Computed values

| crystal | space group | system | theory | remark | result |
|---|---|---|---|---|---|
| pristine W(110) | - | reaction MoO2Cl2 → MoO2Cl* + Cl* at a full inhibitor layer of pyridine (bound by pyridine → C5H4N* + ½ H2; 4.7 per nm²), 1.48 nm² supercell, gas pressure 10 Pa | transition-state theory on rev-vdW-DF2//r2SCAN+rVV10 | not checked against measurements; from a constrained structure, not a true saddle; the adsorbed precursor is ionized, so this holds only at about one per cell; the inhibitors move aside, over an unknown barrier; the top may be a constrained point on the way into the layer; with estimated vibrations | log10 of the surface reaction rate constant relative to the adsorbed state, k in s⁻¹, T = 400 °C 3.0 |
| fcc copper | - | Ge–vacancy pair moving on the Cu sublattice, path: the lowest for long-range travel | r²SCAN | - | migration barrier E$_m$ 0.80 eV |
| polar orthorhombic (Pca21) ZrO$_2$ with Ti on 12.5% of the cation sites | - | coherently strained (001) film, 0% biaxial, disorder represented by one Zr$_{28}$Ti$_4$O$_{64}$ quasirandom cell, single ferroelectric domain, 1-axis long, 3-axis parallel to the fluorite-referenced polarization | r2SCAN+rVV10 | not checked against measurements | piezoelectric coefficient e$_{33}$ -2.87 C/m²; piezoelectric coefficient e$_{31}$ -4.31 C/m²; piezoelectric coefficient e$_{32}$ -3.35 C/m²; piezoelectric coefficient e$_{15}$ -0.52 C/m²; piezoelectric coefficient e$_{24}$ 0.64 C/m² |
| orthorhombic SrAuCd | Pnma, orthorhombic | r2SCAN-relaxed structure, b < a < c | r²SCAN | - | a-axis ρ₀λ figure of merit in the constant-mean-free-path approximation 21.6 ×10⁻¹⁶ Ω m²; ρλ along the b axis at constant λ 14.7 ×10⁻¹⁶ Ω m²; c-axis ρ₀λ figure of merit in the constant-mean-free-path approximation 21.9 ×10⁻¹⁶ Ω m²; product of bulk resistivity and electron mean free path ρ$_{0λ}$ (constant λ, conductivity averaged over directions) 18.8 ×10⁻¹⁶ Ω m² |
| aluminum nitride | P6$_3$mc, hexagonal | ordered alloy with B on 1 of 8 Al sites, hexagonal wurtzite, P3m1-symmetric Al$_7$BN$_8$ cell with no net charge, shear deformation in the (10$\bar{1}$0)[$\bar{1}$2$\bar{1}$0] system, otherwise stress-free | RPBE | - | true stress in shear at 1.4% strain 1.79 GPa; true stress in shear at 3.5% strain 4.43 GPa; true stress in shear at 7% strain 8.57 GPa; true stress in shear at 8.8% strain 10.4 GPa; true stress in shear at 10.5% strain 12.2 GPa; true stress in shear at 12% strain 13.4 GPa |
| HfCl4 adsorbed on chlorinated α-Al2O3(0001), with 5.1 terminal Cl and 5.1 bridging OH per nm² | - | coverage 0.73 × 10¹⁴ cm⁻², molecular state | r2SCAN+rVV10 | - | deformation energy of the substrate 1.24 eV; distortion energy of the adsorbate, E$_{dist}$,ads 0.99 eV; interaction energy of the strained adsorbate and surface in the distortion/interaction analysis -2.58 eV; nonlocal vdW term of the adsorption energy -0.45 eV; ΔZPE_ads 0.02 eV; highest harmonic vibrational frequency of the adsorbate 401 cm-1 |
| 4H-silicon carbide | - | substitutional B on the C site, 4H polytype, charge 0, spin 1/2, on the quasi-cubic site of C, about C1 symmetry, nucleus: Si with 4 C at 1.88 to 1.90 Å, 4.77 Å from the atom with the most spin, mean of 2 alike | PBEsol on HSE06 geometries | - | net unpaired spin inside the atomic Voronoi polyhedron 0.013 electrons |
| splitting of cyclo[CH(SiI$_3$)CHCHCHCH]* into cyclopentadienyl* and SiI$_3$* on C54-type TiSi$_2$(111) with Si termination | - | - | harmonic transition-state theory on RPBE//rev-vdW-DF2 | a lower path, on which other bonds change too, may exist; the reactant is unbound in this method, so this means little | log10 k$_{fwd}$ (s⁻¹) at 200 °C 5.4; log10 k$_{fwd}$ (s⁻¹) at 300 °C 7.1; log10 k$_{fwd}$ (s⁻¹) at 400 °C 8.2 |
| amorphous multicomponent oxide with In, Ga and Zn cations in a mole ratio of 2:1:2 | - | O vacancy (charge +1; the missing O was bonded to 1 In, 1 Ga and 1 Zn; nearest metals Ga at 1.7 Å, Zn at 1.9 Å, In at 2.1 Å, Zn at 3.3 Å and In at 3.4 Å) | HSE06 on r2SCAN geometries | not checked against measurements; a learned potential made the glass; this form is never the stable one in HSE06 | RMS field spread σ$_B$ of the whole In, Ga and H EPR hyperfine pattern about its center of gravity 67.3 mT; standard deviation σ of the entire In, Ga and H hyperfine pattern in ESR after removing the nucleus with the largest contribution 28.1 mT; normalized participation ratio of the spin density (~160-atom cell) 0.072 |
| an isolated pair of neutral Tc and Ba atoms | - | lowest electronic state found, relative to the separate atoms | scalar-relativistic Hartree-Fock | not checked against measurements | interatomic potential at 0.35 Å 8945.9 eV; interatomic potential at 0.4 Å 6178.9 eV; interatomic potential at 0.45 Å 4463.5 eV; interatomic potential at 0.5 Å 3314.7 eV; interatomic potential at 0.6 Å 1890.6 eV; interatomic potential at 0.7 Å 1099.4 eV |
| non-crystalline SiO$_2$ with free OH at an areal density of 1.4 nm⁻² | - | etch step (*O)3SiF + HF(g) + HF(g) → (*O)2SiF2 + *OH + HF(g) (HF breaking the Si-O back bond, with a second HF as the proton's relay), Si site, starting coordination 1 F (1.58 Å) + 3 O (1.63, 1.63, 1.65 Å), rupture of the 1.65 Å bond, lateral cell area 1.45 nm² | RPBE//r2SCAN+rVV10 | not checked against measurements; a lower adsorbed state, with the proton already passed, may exist; one patch of a glass that a learned potential made; one site of one small amorphous model; the surface is metastable, as it has a lower form | total binding energy of the two coadsorbed reactants relative to the free molecules and surface (negative if bound) 0.09 eV |
| amorphous In-Ga-Zn oxide (In:Ga:Zn = 2:2:1) | - | O atom (bonded to 2 In and 1 Zn at 1.89 to 2.05 Å), defect-free, quenched sample 2 | r2SCAN with semicore states | such values missed their lab check; a learned potential made the glass | ¹⁷O C_Q 4.83 MHz |
| Al(CH$_3$)F(a) → Al(CH$_3$)(a) + F(a) on the Mo(321) facet | - | - | r2SCAN+rVV10//rev-vdW-DF2 | the same calculation in rev-vdW-DF2 missed its lab check | activation barrier relative to the adsorbed reactant 0.10 eV |
| N-doped 2H-MoSe$_2$ (P63/mmc, 6.25% of Se sites substituted, 2.0×10²¹ cm⁻³) | - | layered crystal in bulk form, neutral dopant superlattice, r2SCAN+rVV10 cell parameters of the undoped host, SOC excluded | r2SCAN on r2SCAN+rVV10 geometries | not checked against measurements; its carriers are neither clearly free nor bound | energy of the conduction valley at 0.25 of the way from K to H relative to the band edge (undoped host) 0.179 eV; change on doping in the energy of the conduction valley at 0.25 of the way from K to H relative to the band edge -0.304 eV; depth of the valence valley at K below the valence band edge (undoped host) 0.322 eV |
| Sc-Ta co-doped Pbcn Hf$_{0.5}$Zr$_{0.5}$O$_2$ (6.25 cat.% Sc, 6.25 cat.% Ta) | - | stress-free, Hf$_{14}$Zr$_{14}$Sc$_2$Ta$_2$O$_{64}$ SQS supercell, one configuration | r2SCAN+rVV10 | not checked against measurements | minimum pseudocubic lattice parameter 4.926 Å; middle pseudocubic lattice parameter 5.199 Å; max(a$_{pc}$, b$_{pc}$, c$_{pc}$) 5.695 Å |
| non-crystalline Si$_3$N$_4$ with 4.3 surface NH$_2$ and 4.3 surface NH per square nanometer | - | reaction [C5HF6O2]* + Hf(NMe2)4 → NMe2* + [C5HF6O2]Hf(NMe2)3 (Hf(NMe2)4 = tetrakis(dimethylamido)hafnium) at a full inhibitor layer of hexafluoroacetylacetone (enol) (bound by Hhfac + NH2* → C5HO2F6* + NH3; 1.7 per nm²), 1.16 nm² supercell, gas pressure 10 Pa | transition-state theory on HSE06-D3(BJ)//r2SCAN+rVV10 | not checked against measurements; its edge-sharing tetrahedra may be unusually reactive; one patch of a glass that a learned potential made; the slab has a lower form; with estimated vibrations | log10 of the surface reaction rate constant relative to the adsorbed state, k in s⁻¹, T = 250 °C -14.2 |
| gaseous InMe2(NH3) | - | name: amminedimethylindium | ωB97X-D3(BJ) | - | distance between the central In atom and a coordinating C atom 2.188 Å; internuclear separation R(In–N) 2.463 Å; angle subtended at In by two C atoms 118 degrees; bond angle ∠(C–In–N) 93 degrees |
| gaseous AsCl2(NEt2) | - | - | PBE0-D3(BJ) | - | permanent electric dipole moment 3.53 D; E(HOMO) -7.15 eV; calculated energy difference between the LUMO and the HOMO 5.91 eV; vibrational zero-point energy 373.5 kJ/mol; standard absolute molar entropy, 298 K 448 J/(mol K); harmonic frequency of the strongest IR band 351 cm-1 |
| amorphous multicomponent oxide with In, Ga and Zn cations in a mole ratio of 1:1:4 | - | O atom (bonded to 1 In and 3 Zn; 2.98 Å from the defect) at an O vacancy holding one H (charge -1; as H on metal; the missing O was bonded to 1 In and 2 Zn; nearest metals Zn at 1.9 Å, Zn at 1.9 Å, In at 2.5 Å, Zn at 3.0 Å and Ga at 3.1 Å) | HSE06 on r2SCAN geometries | such values missed their lab check; a learned potential made the glass; metals trap two of the electrons, and in HSE06 such forms are almost never as stable as charge +1; includes a lasting rearrangement of the glass | ¹⁷O C_Q 3.99 MHz |
| gaseous TaCl4(OEt)⁺ | - | doublet, cation of: tetrachloro(ethoxo)tantalum | ωB97X-D3(BJ) | - | maximum Cl–Ta–O valence angle 106 degrees |
| amorphous In-Zn oxide (In:Zn = 1:2) | - | O vacancy (charge +1; the missing O was bonded to 2 In and 2 Zn; nearest metals In at 1.8 Å, Zn at 2.0 Å, In at 2.6 Å, Zn at 3.0 Å and Zn at 3.0 Å) | HSE06 on r2SCAN geometries | not checked against measurements; a learned potential made the glass; this form is never the stable one in HSE06 | RMS field spread σ$_B$ of the whole In, Ga and H EPR hyperfine pattern about its center of gravity 303.6 mT; standard deviation σ of the entire In, Ga and H hyperfine pattern in ESR after removing the nucleus with the largest contribution 4.6 mT; normalized participation ratio of the spin density (~160-atom cell) 0.048 |
| amorphous Ga-Zn mixed oxide with a molar Ga-to-Zn ratio of 5:1 | - | O atom (neighbours Ga at 1.89 Å (which has 5 O), Ga at 1.91 Å (3 O), Ga at 2.03 Å (5 O), Zn at 2.38 Å (5 O); 2.5 Å from the defect) at an O vacancy holding two H (charge +1; as H2; the missing O was bonded to 3 Ga; nearest metals Ga at 1.7 Å, Ga at 2.6 Å, Ga at 2.8 Å, Ga at 2.9 Å and Ga at 3.4 Å) | r²SCAN | not checked against measurements; a learned potential made the glass; this form is never the stable one in HSE06 | Fermi contact coupling A$_{iso}$ of ¹⁷O -66.1 MHz; ¹⁷O hyperfine principal value (smallest in magnitude) -55.7 MHz; principal ¹⁷O hyperfine coupling constant of intermediate magnitude -56.3 MHz; ¹⁷O hyperfine principal value (largest in magnitude) -86.3 MHz |
| Si(100)-(2×1), with one Cl on each dimer atom | - | surface Cl atom (bonded to Ga of the adsorbate; 3.0 Å above the adsorbate-free surface's top heavy atom) beside reacted GaEt3 (split into C4H10ClGa (with Cl from the slab, with no bond to the surface) and C2H5 (on Si)), coverage 0.85 per nm² | r2SCAN ΔSCF on r2SCAN+rVV10 geometries | its lab check passed, but had no case like this; other products may be lower | Cl 2p3/2 core-electron binding energy (CEBE) from the adsorbate-free substrate's vacuum level on a scale anchored to one measured line 203.51 eV |
| wurtzite GaN with Mg on 25% of the cation sites and Ge on 25% of the cation sites | - | stress-free, one quasi-random Ga24Mg12Ge12N48 cell, single domain | r²SCAN | not checked against measurements | elastic stiffness C$_{11}$ 311 GPa; elastic stiffness C$_{12}$ 117 GPa; elastic stiffness C$_{13}$ 90 GPa; elastic stiffness C$_{33}$ 328 GPa; elastic stiffness C$_{44}$ 88 GPa |
| a single Cu adatom on Ru(0001) with a quarter monolayer of N | - | - | transition-state theory on r2SCAN+rVV10 with PBEsol's prefactor | not checked against measurements; the slab's magnetism may be an artefact; the added element's arrangement is assumed; only a scale, as the barrier is under 3 kT | k$_{hop}$ per path along the easiest direction (T = 400 °C) 1.5e+11 s⁻¹ |
| gas-phase reaction SnH3(NEtMe) → SnH2 + HNEtMe | - | - | r2SCAN-D4//PBE0-D3(BJ) | not checked against measurements | ΔH‡ (298 K), one step 160.7 kJ/mol |
| CH3CH(CH3)NHCCH adsorbed on Co/Si-terminated CoSi(100) | - | - | optB88-vdW//rev-vdW-DF2 | the same calculation in rev-vdW-DF2 missed its lab check | energy of adsorption (negative = exothermic) -2.83 eV; reaction energy to form it from the gases CH$_4$, NH$_3$ and H$_2$ 4.11 eV |
| freestanding anatase (I41/amd) TiO$_2$ (100) slab with 8 cation layers | - | (2×1) surface cell of 72 Å², 4 H$_2$O adsorbed per side | one-shot HSE06 on r2SCAN+rVV10 orbitals and geometries | not checked against measurements; sensitive to the arrangement of H; the k-mesh can miss a band edge | ionisation potential averaged over the two faces 7.42 eV |
| gaseous ZrF3(C2H4) | - | name: (ethylene)trifluorozirconium | ωB97M-V//ωB97X-D3(BJ) | not checked against measurements | adiabatic ionisation potential (AIP) 7.06 eV |
| monoclinic hafnia | - | F–H complex (F$_{i}$–H$_{i}$), net spin moment: 0 μB for charge 0, 1 μB for charge -1 | DD-r2SCAN | one charge is never the lowest (negative U); from an extrapolated curve; such values missed their lab check | ΔE$_{rel}$ at q = -1, initial geometry q = 0 0.99 eV; mean number of phonons emitted (Huang–Rhys factor) on relaxing in charge state -1 from the charge 0 geometry 28 |
| amorphous multicomponent oxide with In, Ga and Zn cations in a mole ratio of 5:1:3 | - | O atom (bonded to 3 In and 1 Zn; 2.41 Å from the defect) at interstitial H (charge -1; as H on metal; nearest metals In at 1.9 Å, In at 1.9 Å, In at 2.5 Å, In at 2.8 Å and Zn at 3.3 Å) | LAK on r2SCAN geometries | such values missed their lab check; a learned potential made the glass; usually not the lowest form at this charge | ¹⁷O C_Q 2.95 MHz |
| lone Mo ad-atom on Co(10$\bar{1}$0) | - | - | transition-state theory on r2SCAN+rVV10 with RPBE's prefactor | this method missed its lab check on barriers; functionals disagree on its spin; the prefactor is assumed, and may be tenfold off | exchange rate per path with a surface atom at 25 °C 0.46 s⁻¹; exchange rate per path with a surface atom at 100 °C 190 s⁻¹; exchange rate per path with a surface atom at 250 °C 190000 s⁻¹; exchange rate per path with a surface atom at 400 °C 8.7e+06 s⁻¹ |